Simulation summary

- Ba$_{2}$GePoO$_{6}$ (space group Fm-3m): HSE06 formation energy -1.98 eV/atom
- Sc$_{2}$Zr$_{5}$Cd$_{9}$ (space group P4/mmm): r²SCAN formation energy -0.15 eV/atom
- tetragonal potassium zinc antimonide KZn2Sb2 (space group I4/mmm, tetragonal): r²SCAN+rVV10 formation energy -0.32 eV/atom
- MgInSb (space group F-43m): r²SCAN formation energy -0.15 eV/atom
- Pt$_{3}$TlB$_{2}$ (space group P6/mmm): GGA-PBEsol formation energy -0.05 eV/atom
- HgMoO4 (space group I41/a): r²SCAN+D4 formation energy -1.58 eV/atom
- LiOCN (space group R3m): rev-vdW-DF2 formation energy -1.06 eV/atom
- CsAgBr$_{2}$ (space group P4/nmm): r²SCAN+rVV10 formation energy -1.25 eV/atom
- NaInO$_{2}$ (space group R-3m): HSE06 formation energy -1.68 eV/atom
- Pb$_{3}$SnSiS$_{7}$ (space group P6$_{3}$): r²SCAN formation energy -0.65 eV/atom
- CsHTe·H$_{2}$O (space group P1): r²SCAN formation energy -0.84 eV/atom
- RbPaCl$_{6}$ (space group F-43m): r²SCAN formation energy -2.22 eV/atom
- SrB$_{2}$O$_{4}$ (space group Pbcn): r²SCAN+rVV10 formation energy -2.95 eV/atom
- Ac2PtO2 (space group I4/mmm): HSE06 formation energy -2.59 eV/atom
- LiSr$_{2}$CuAs$_{2}$ (space group P-6m2): r²SCAN+rVV10 formation energy -1.07 eV/atom
- Be$_{2}$GeO$_{4}$ (space group P2$_{1}$/c): HSE06 formation energy -2.33 eV/atom
- SrNb2S4 (space group Imm2): r²SCAN formation energy -1.63 eV/atom
- K$_{3}$NaH$_{4}$ (space group Pm-3m): rev-vdW-DF2 formation energy -0.24 eV/atom
- hexagonal close-packed Tc: r²SCAN+rVV10 formation energy 0.00 eV/atom
- CaRhZnH (space group P-6m2): GGA-PBEsol formation energy -0.47 eV/atom
- LiAlO$_{2}$ (space group I-42d): HSE06 formation energy -2.81 eV/atom [lab value: LiAlO2 (phase not stated): formation enthalpy -1188.7 kJ/mol (298 K)]
- RbIn$_{2}$Ga$_{2}$P$_{2}$ (space group Immm): r²SCAN formation energy -0.27 eV/atom
- GaSnSbO$_{6}$ (space group P312): r²SCAN formation energy -1.77 eV/atom
- GaAlV$_{2}$O$_{8}$ (space group Cm): r²SCAN formation energy -2.57 eV/atom
- MgGa$_{2}$N$_{2}$ (space group P6$_{3}$/mmc): HSE06 formation energy -0.56 eV/atom
- Ce$_{2}$GeO$_{2}$ (space group I4/mmm): r²SCAN formation energy -2.66 eV/atom
- Y3Ni2 (space group C2/m): r²SCAN formation energy -0.30 eV/atom
- L12 HfRh$_{3}$: r²SCAN formation energy -0.78 eV/atom
- Nd$_{2}$TiN$_{2}$S$_{2}$ (space group I4/mmm): r²SCAN formation energy -2.06 eV/atom
- Tl$_{2}$SiF$_{6}$ (space group F-43m): r²SCAN formation energy -2.81 eV/atom
- h-BN (space group P6$_{3}$/mmc): r²SCAN+D4 formation energy -1.40 eV/atom [lab value: formation enthalpy -252.3 kJ/mol (hexagonal (α, graphite-like))]
- P$_{4}$O$_{9}$ (space group Pm): r²SCAN formation energy -2.00 eV/atom